Simulation summary

[N12] Li6YLuAs4 (C2/m, #12): ΔE_mix vs. P-3m1 Li3YAs2 and P-3m1 Li3LuAs2 = 0.655 meV per atom